[r²SCAN] intermetallic SrPdZnGa (space group R3m), V_Pd⁰ center, 32 atoms per supercell: electronic density of states near the Fermi level (within about 0.4 eV) = 0.457 states/eV per atom
[HISS] Ag2PbMnCl6 (space group R-3): B0 = 34 GPa
[r²SCAN+D3(BJ)-ATM] Ca₄IrO₆ (calcium iridium oxide) (space group R3̄c), In_Ca center (8-fold site), 1 out of 16 (remark: doubtful: it includes the strain energy of another functional's geometry): ΔE_sub = 3.84 eV
[vdW-DF-C09] Mg2Pd5Au5 (space group C2/m): electronic density of states near the Fermi level (within about 0.4 eV) = 0.381 states/eV per atom
[r²SCAN] RhCo8S8 (space group I4/mmm), Sn substituting for Co, 1 in 16: lattice parameter a = 7.020 Å, c-axis lattice parameter = 9.940 Å, average of the 4 shortest interatomic distances from the doping site = 2.500 Å, volume change per atom = 3.748 %
[LDA] intermetallic Mg₄AuCu (space group I422), Mg_Cu⁰ center, 48-atom host supercell, chemical potentials taken from the elemental phases (remark: doubtful: it includes the strain energy of another functional's geometry): E_f = 0.40 eV
[r²SCAN] SrAl₂Te₄ (strontium aluminum telluride) (space group Cccm), Sn_Al center, 1 out of 8: ΔE_sub = 1.59 eV
[r²SCAN] SnGe6Si (space group Cm), neutral Si vacancy, 32-atom cell, from the pure elements: E_f = 1.69 eV
[HSE] Li3CuCl4 (space group R3m), neutral Cu vacancy, 32-atom cell (remark: doubtful: a hybrid seldom loses a moment, so this one has probably kept a false state from its start): calculated largest spacing between adjacent energy levels near the Fermi level = 4.581 eV, calculated E_LUMO − E_HOMO = 0.000 eV, cell spin magnetic moment = 0.000 Bohr magnetons, largest local spin magnetic moment μ_spin = 0.000 Bohr magnetons
[HSE] SnSi₂Ge₃ (space group C222₁): calculated bandgap = 0.96 eV
[LDA] Ba2SrB2O6 (space group R-3m), Ga substituting for B, 1 in 8: calculated largest spacing between adjacent energy levels near the Fermi level = 3.167 eV, calculated E_LUMO − E_HOMO = 3.167 eV
[PBE0] Cd2Hg8S5Se5 (space group P1), Te substituting for Se (site 2 of 5), 1 in 10: calculated largest spacing between adjacent energy levels near the Fermi level = 0.910 eV, calculated E_LUMO − E_HOMO = 0.910 eV
[r²SCAN+SOC] Pd2Au7CuSn6 (space group Pm): electronic density of states near the Fermi level (within about 0.4 eV) = 0.329 states/eV per atom
[HSE] V₃W₃Ge₂ (vanadium tungsten germanide) (space group R32), (101̄0) surface, slab thickness = 3.9 Å: calculated bandgap = 0.00 eV
[LDA] sodium tetrabromogallate (space group Pnma), Se_Br center (site 1 of 3), 1 out of 16: cell spin magnetic moment = 1 Bohr magnetons, largest local spin magnetic moment μ_spin = 0.371 Bohr magnetons
[r²SCAN] Co2FeAl (space group Fm-3m), Ga substituting for Co, 1 in 16: electronic density of states near the Fermi level (within about 0.4 eV) = 0.343 states/eV per atom, degree of spin polarisation around EF = 2.86 %, cell spin magnetic moment = 40.52 Bohr magnetons, largest local spin magnetic moment μ_spin = 2.995 Bohr magnetons